- a-In-Zn-O (cation ratio In:Zn = 1:3), In atom (neighbours O at 2.12, 2.19, 2.20, 2.20, 2.24 and 2.33 Å; nearest metal Zn at 2.96 Å; 4.71 Å from the defect) at an O vacancy holding two H (charge +1; as two H on metals; the missing O was bonded to 4 Zn; nearest metals Zn at 1.7 Å, Zn at 2.0 Å, Zn at 2.5 Å, Zn at 3.2 Å and Zn at 3.5 Å): LAK on r2SCAN geometries (remark: a learned potential made the glass; the structure isn't a minimum in HSE06; the isotropic part lacks core polarization; this form is never the stable one in HSE06) A_iso(¹¹⁵In) -35.4 MHz, smallest-magnitude principal value of the ¹¹⁵In hyperfine tensor -34.3 MHz, intermediate-magnitude principal value of the ¹¹⁵In hyperfine tensor -35.6 MHz, largest-magnitude eigenvalue of the In-115 hyperfine matrix -36.3 MHz
- Ru2Si [Pnma], stoichiometric crystal: RPBE + transition-state theory with r2SCAN vibrations (remark: the same calculation in r2SCAN missed its lab check on diffusion in compounds; a lower path may exist) E_a(D_f.u., ∥ a, 300 °C) for net transport of whole formula units, non-tracer 3.56 eV, common logarithm of the a-axis net-transport diffusivity (not the tracer value) of whole formula units in cm²/s at 100 °C -47.7, common logarithm of the a-axis net-transport diffusivity (not the tracer value) of whole formula units in cm²/s at 300 °C -31.1, common logarithm of the a-axis net-transport diffusivity (not the tracer value) of whole formula units in cm²/s at 400 °C -26.4
- NaCl-type GaN with 16.7% Mg and 16.7% Ti substitution on the cation sublattice, stress-free, one quasi-random Ga32Mg8Ti8N48 cell: r2SCAN+rVV10 effective coordination number of N 5.9, mean bond length at N sites 2.111 Å
- N_O defect in amorphous InGaZnO4 with a low mass density of 4.75 g cm⁻³, mean over sites, Fermi level at the conduction band minimum, against ½N2 and ½O2: HISS (remark: a learned potential made the glass; not checked against measurements, and a related check on crystals missed; a single hole may be bound too weakly) formation energy in charge state 0 4.71 eV
- clean ruthenium (0001) surface, reaction [C4H9S]* + HfCp(NMe2)3 → NMe2* + [C4H9S]Hf(C5H5)(NMe2)2 (HfCp(NMe2)3 = (cyclopentadienyl)tris(dimethylamido)hafnium) at a full inhibitor layer of butanethiol (bound by BuSH → C4H9S* + ½ H2; 5.7 per nm²), less one molecule per cell,, 1.57 nm² cell, gas at 10 Pa: transition-state theory on optB88-vdW//r2SCAN+rVV10 (remark: not checked against measurements; from a constrained structure, not a true saddle; the final products' energy is unknown; with estimated vibrations) log10 of the net rate per site in s⁻¹ at 150 °C, for this reaction in the absence of competing ones -55.3, log10 of the net rate per site in s⁻¹ at 250 °C, for this reaction in the absence of competing ones -46.1, log10 of the net rate per site in s⁻¹ at 350 °C, for this reaction in the absence of competing ones -39.8
- 4H-SiC (P63mc) with Sn on 0.781% of the Si sites (3.8×10²⁰ cm⁻³), periodic array of neutral dopants, site beside 4 C (hexagonal), at the undoped r2SCAN lattice, site symmetry 3m, no spin-orbit coupling: LAK on r2SCAN geometries (remark: not checked against measurements; another form is close in energy, and other methods may prefer it) host-band free-carrier count per dopant 0.00
- ScAl7N8 [Cm], P on Al's site, an ordered alloy, on the 2a site with 4 N neighbours at a mean 1.91 Å: G0W0 from r2SCAN + r2SCAN relaxation energies (remark: the host's gap may be too narrow; not converged with the cell's size; not checked against measurements) ε(0/2+) − E_v 4.00 eV
- Si (silicon), Se–Se complex (SeSi–SeSi), net spin 0 μB at charge +2 and 1 μB at charge +1: HISS (remark: such values missed their lab check) reorganization energy in charge state +2, from the optimized geometry of charge state +1 0.02 eV, Huang-Rhys parameter for charge state +2, from the relaxed geometry of charge state +1 0.95, effective vibrational energy ħΩ of the charge +2 state along the +2/+1 configuration coordinate 25 meV, reorganization energy in charge state +1, from the optimized geometry of charge state +2 0.02 eV, Huang-Rhys parameter for charge state +1, from the relaxed geometry of charge state +2 0.93, effective vibrational energy ħΩ of the charge +1 state along the +2/+1 configuration coordinate 24 meV